First-principles data

| Compound | Symmetry | System | Theory | Remark | Result |
|---|---|---|---|---|---|
| RbKNa2S2 | P4mm | - | vdW-DF | - | E_mix (ref. KNaS and RbNaS, both P4/nmm) 3.864 meV per atom |
| Ru2CaO6 | P-31m, #162 | - | DFT-PBEsol | - | isotropic shear modulus μ (Hill approximation) 43.42 GPa; Hill Young's modulus EH 114.4 GPa; elastic stiffness coefficient c11 230.2 GPa; elastic stiffness coefficient c12 136.3 GPa; elastic stiffness coefficient c13 65.20 GPa; elastic stiffness coefficient c33 93.88 GPa |
| CoRuBaAs2 | I-4m2, #119 | - | DFT-PBEsol | - | basal-plane ρλ 16.80 10⁻¹⁶ Ω m²; product of resistivity and electron mean free path along the c direction 26.27 10⁻¹⁶ Ω m²; Poisson's ratio (Hill) 0.268; polycrystalline longitudinal elastic wave velocity vl 4.497 km s⁻¹; shear sound speed (polycrystalline) 2.533 km s⁻¹; elastic Debye temperature θD 310.1 K |
| InWO4 | Cmmm, #65 | - | MS-PBEl | - | formation energy from the elements -1.64 eV atom⁻¹ |
| ZrTi3N2 | Imma | at 8 GPa | PET-OMat-S (machine-learned potential) | without LO-TO splitting | ω_max(Γ) 639 1/cm |
| Al3ScN4 | R3m, #160 | - | hybrid DFT (HSE06) | - | theoretical band-gap energy 4.17 eV |
| Cd3Hg3Se2S4 | Cm | - | HISS | - | volume 26.3 Å3/atom |
| CdZn3Be2Se4Te2 | P1, #1 | - | PET-MAD-S 1.6+D3(BJ) (machine-learned potential) | - | volume 23.0 Å3/atom |